Within r²SCAN+SOC, the (100) surface of BaPt2As2 (space group I4/mmm) (6.7 Å film) (remark: doubtful: it includes the strain energy of another functional's geometry) is found to have a surface energy of 0.9 J/m². Within PET-OMat-S (machine-learned potential), the (11-20) surface of Ba2Pd6GaAl (space group R-3) (13.3 Å film) is found to have a surface energy of 0.9 J/m². The (101) surface of tetragonal TiHg (space group P4/mmm, tetragonal) (14.4 Å film) was studied in HSE06 hybrid DFT (remark: doubtful: it includes the strain energy of another functional's geometry), where its surface energy equals 1.3 J/m². The (110) surface of WCr3 (space group Fm-3m) (4.1 Å film) was studied in DFT (PBEsol), where its surface energy equals 3.3 J/m². The (001) surface of VPd2NiGe2 (space group P21/m) (14.4 Å film) was studied in DFT (PBEsol), where its surface energy equals 2.0 J/m². The (100) surface of tetragonal KAuTe₂ (space group P4/mbm, tetragonal) (12.1 Å film) was studied in revTPSS (remark: doubtful: it includes the strain energy of another functional's geometry), where its surface energy equals 0.1 J/m². The (100) surface of tetragonal AgCu₂Al₂ (space group P4/mbm, tetragonal) (10.7 Å film) was studied in PET-OMat-S (machine-learned potential), where its surface energy equals 1.1 J/m². Within HSE06 hybrid DFT, the (112̄0) surface of hexagonal Cr₃N (space group P6₃22, hexagonal) (4.6 Å film) (remark: doubtful: it includes the strain energy of another functional's geometry) is found to have a surface energy of 2.6 J/m². Within DFT-LDA, the (100) surface of tetragonal AgHg₂AlS₄ (space group I4̄2m, tetragonal) (11.5 Å film) (remark: doubtful: it includes the strain energy of another functional's geometry) is found to have a surface energy of 0.5 J/m². Within r²SCAN+SOC, the (100) surface of TiTaMo4 (space group Cmmm) (6.7 Å film) (remark: doubtful: it includes the strain energy of another functional's geometry) is found to have a surface energy of 3.0 J/m². Within DFT (PBEsol), the (100) surface of orthorhombic CoNiSi₄ (space group Pmmn, orthorhombic) (5.6 Å film) is found to have a surface energy of 1.9 J/m². Within DFT (PBEsol), the (100) surface of PuTe2 (space group P4/nmm) (10.9 Å film) is found to have a surface energy of 0.7 J/m². Within r²SCAN-L, the (0001) surface of trigonal Fe₇Ni₂ (space group P3̄m1, trigonal) (21.9 Å film) (remark: doubtful: it includes the strain energy of another functional's geometry) is found to have a surface energy of 2.6 J/m². Within r2SCAN meta-GGA, the (001) surface of orthorhombic NbNi₃ (space group Pmmn, orthorhombic) (9.0 Å film) is found to have a surface energy of 2.6 J/m². The (112̄0) surface of rhombohedral PtNi₂Si₃ (space group R3m, rhombohedral) (7.4 Å film) was studied in HSE06 hybrid DFT (remark: doubtful: it includes the strain energy of another functional's geometry), where its surface energy equals 1.5 J/m². Within PET-OMat-S (machine-learned potential), the (110) surface of tetragonal PtNi₅ (space group P4/mmm, tetragonal) (10.9 Å film) is found to have a surface energy of 2.2 J/m².